Compound  Symmetry  System  Method  Remark  Result
Al3 N4 Y1  Cm  Al-site Nb ($\mathrm{Nb_{Al}}$), ordered alloy, Wyckoff position 2a, coordinated by 4 N at an average distance of 1.95 Å  r2SCAN with HSE06 band edges  less sure for a partly filled d or f shell; the host's gap may be too narrow  (+2/+1) level relative to the valence band maximum 2.52 eV; (+2/+1) level's depth below the conduction band minimum 1.19 eV; (+1/0) level relative to the valence band maximum 2.89 eV; (+1/0) level's depth below the conduction band minimum 0.82 eV
TiSi2  Cmcm  Ca on Ti's site  DFT (r2SCAN)  not checked against measurements  heat of solution of calcium (references: bulk Ca and bulk Ti) 2.55 eV
β-trisilicon tetranitride  -  Si-site Ag ($\mathrm{Ag_{Si}}$), charge 0, spin 3/2, about Cs symmetry, nucleus: Si with 4 N at 1.72 to 1.73 Å, 1.73 Å from the atom with the most spin, the lower in axial coupling's size of 2 such  PBEsol on HSE06 geometries  -  Voronoi atomic spin population ρ 0.009 electrons
amorphous In-Ga-Zn-O (In:Ga:Zn = 1:3:6)  -  O atom (neighbours Ga at 1.85 Å (which has 3 O), Zn at 1.96 Å (4 O), In at 2.14 Å (5 O); 3.1 Å from the defect) at an O vacancy holding one H (charge 0; as H on metal; the missing O was bonded to 1 Ga and 3 Zn; nearest metals Zn at 1.6 Å, Ga at 1.8 Å, Zn at 2.2 Å, Zn at 2.7 Å and Zn at 3.5 Å)  HSE06 on r2SCAN geometries  not checked against measurements; a learned potential made the glass; this form is never the stable one in HSE06  ¹⁷O a$_{iso}$ -73.0 MHz; smallest-magnitude principal component of the oxygen-17 hyperfine interaction -58.0 MHz; intermediate-magnitude principal value of the ¹⁷O hyperfine tensor -59.0 MHz; oxygen-17 principal hyperfine parameter A of largest magnitude -101 MHz
In-Ga-O in the amorphous phase (In:Ga at. ratio 2:1)  -  O atom (bonded to 3 In at 2.04 to 2.17 Å), quenched structure 7, no defects  HSE06 on r2SCAN geometries  such values missed their lab check; a learned potential made the glass  C_Q(¹⁷O) 4.95 MHz
In-Zn-O in the amorphous phase (In:Zn at. ratio 1:5)  -  Zn atom (with a share of the trapped electrons; neighbours O at 1.98, 2.06 and 2.09 Å; nearest metal Zn at 2.60 Å; 1.67 Å from the defect) at an O vacancy (charge 0; the missing O was bonded to 1 In and 3 Zn; nearest metals Zn at 1.7 Å, Zn at 1.7 Å, Zn at 1.7 Å, In at 2.5 Å and In at 3.4 Å)  r2SCAN ΔSCF  not checked against measurements; a learned potential made the glass  Zn 2p core-level binding energy shift relative to the Zn average in the defect-free film 0.09 eV
atomic fluorine incorporated interstitially just below the Sc-terminated (010) facet of ScSi  -  axes c < a < b, the most weakly bound atom of an adsorbed layer of 5.2 F atoms/nm² (3 per cell), with the others left on the surface, most stable site up to 2.15 Å deep  BEEF-vdW on rescaled rev-vdW-DF2 geometries  the same calculation in rev-vdW-DF2 missed its lab check on pure metals  energy relative to the F adatom 2.97 eV
Mo substituting for Al at the coincidence interface of Al3Sc(111) with N-terminated WC-type TaN(0001)  -  one solute atom per 0.87 nm², matched at 1:4 surface cells, rotated by 0°, TaN strained by -1.6% and -1.6%  RPBE  not checked against measurements; an idealized interface, with no sites tried inside the TaN; a lower, rearranged form isn't counted  energy change on moving the solute from a substitutional site in bulk Al$_3$Sc to the most stable segregation site -0.20 eV
zinc-blende GeSi  -  Si-site Mg ($\mathrm{Mg_{Si}}$), ordered structure, neutral defect with 2 unpaired electrons, defect concentration 1×10²⁰ cm⁻³, T = 300 K, RTA  r2SCAN + T-matrix and Boltzmann transport  this method missed its lab check; leaves out scattering by the defect's spin or reorientation; the change in the bonds probably reaches beyond the atoms calculated; rough, as its electronic state depends on the k-points; the real, disordered material conducts heat much less well; sensitive to a small gap between the defect's levels  phonon frequency at 50% cumulative lattice thermal conductivity 1.4 THz; cutoff phonon mean free path for 50% accumulation of κ$_{lat}$ 830 nm
ZB AlN containing 8.33% beryllium and 8.33% germanium (cation basis)  -  stress-free, Al$_{40}$Be$_4$Ge$_4$N$_{48}$ SQS supercell, one configuration  DFT (PBEsol)  not checked against measurements  energy relative to the wurtzite phase 19.2 meV per formula unit
cubic yttrium sesquioxide  -  H–Zr complex ($\mathrm{H_{i}}$–$\mathrm{Zr_{Y}}$), defect charge -1, S = 1/2, Y position (6 × O, d$_{avg}$ = 2.28 Å), ~C1 point symmetry  hybrid DFT (HSE06)  -  total net spin on hydrogen atoms 0.00 electrons; total net spin on oxygen atoms 0.36 electrons; total net spin on yttrium atoms 0.21 electrons; total net spin on zirconium atoms 0.43 electrons
surface reaction Al(N(CH$_3$)$_2$)(C5H5)(ad) → Al(N(CH$_3$)$_2$)(ad) + C5H5(ad) on Al-terminated NiAl (100)  -  -  harmonic transition-state theory on RPBE//rev-vdW-DF2  the saddle is mainly another motion than the bond's breaking  lg(k$_{rev}$/s⁻¹) at 300 °C, site-normalised, unit coverages 0.5
ZnO:Mn (P6_3mc, N_Mn = 5.9×10²⁰ cm⁻³, substitutional on 1.39% of the Zn sublattice)  -  regularly spaced neutral dopants, constrained to the pristine r2SCAN cell, no SO coupling  DFT (r2SCAN)  not checked against measurements  manganese character of the conduction band edge 0.6 %; exchange splitting of the conduction band minimum (minority minus majority spin) 0.019 eV
amorphous In-Ga-Zn-O (In:Ga:Zn = 2:3:1)  -  Ga atom (bonded to 5 O; 3.77 Å from the defect) at an O vacancy holding one H (charge +1; as H on metal; the missing O was bonded to 1 In and 2 Ga; nearest metals Ga at 1.8 Å, In at 2.2 Å, Ga at 2.5 Å, Ga at 3.4 Å and Ga at 3.8 Å)  LAK on r2SCAN geometries  such values missed their lab check; a learned potential made the glass  nuclear quadrupole coupling constant C_Q of ⁷¹Ga -35.3 MHz
initially bare Ir(100), after adsorbing 6.8 I per nm²  -  reaction HI(g) → I(surface) + 1/2 H2(g), 1.18 nm² cell  r2SCAN+rVV10  this method missed its lab check  mean reaction energy between zero coverage and this coverage -2.09 eV
reaction Si(OH)F$_2$-OH + H2O (Si–O cleavage, aq)  -  associative reaction in pure water with 3 more waters included explicitly  ωB97M-V/SMD//B3LYP-D4  this method missed its lab check  Gibbs free energy at 25 °C of adduct intermediate Int1 referenced to the infinitely separated reactants 16.7 kJ mol⁻¹; relative Gibbs energy of TS2 (hydrogen transfer, 25 °C, separated reactants as zero) 29.2 kJ mol⁻¹; G$_{rel}$ of intermediate 2 (adduct, 25 °C, reference: reactants at infinite separation) 27.7 kJ mol⁻¹; ΔG‡ for H transfer via TS3 measured from the separated reactants at 25 °C 29.1 kJ mol⁻¹; Int3 adduct free energy vs. free reactants (25 °C) 17.5 kJ mol⁻¹